Calculated properties

Crystal & Symmetry & System & Method & Remark & Result \\
\hline
ScMnRuSi₂(100) surface & I-4m2, #119 & 5.8 Å film & PBEsol & - & vacuum work function 4.43 eV \\
W₃ReSe₈ & Imm2, #44 & S(Se) center (site 4 of 4), 1 in 16 & PET-OMAD-S (machine-learned potential) & doubtful: it includes the strain energy of another functional's geometry & substitution energy -0.40 eV \\
RbKN₆ & I422, #97 & - & LDA & - & me* 1.10 m0 \\
CaAu₄Al₈Si & P4mm, #99 & - & r²SCAN & - & near-Fermi-level density of states (DOS, window half-width ≈ 0.4 eV) 0.256 states/eV per atom \\
Ba₂MgAu(110) surface & P4/mmm, #123 & 5.7 Å film & r²SCAN & - & average nearest-neighbor distance 3.278 angstrom; distance between the top and bottom atomic planes of the slab 3.177 angstrom; minimum nearest-neighbour distance 3.230 angstrom \\
Ti₄NbRu₅(110) surface & P4/mmm, #123 & 8.7 Å film & PBEsol & - & vacuum work function 4.58 eV \\
Ba₂NiO₄(001) surface & I4/mmm, #139 & 12.9 Å film & r2SCAN+rVV10 & - & near-Fermi-level density of states (DOS, window half-width ≈ 0.2 eV) 0.881 states/eV per atom \\
Sc₃Pd₄Ag & R-3m, #166 & neutral V(Pd) center (next to 3 Ag, 6 Pd and 5 Sc), 32-atom cell & r2SCAN+SOC & - & near-Fermi-level density of states (DOS, window half-width ≈ 0.4 eV) 0.563 states/eV per atom \\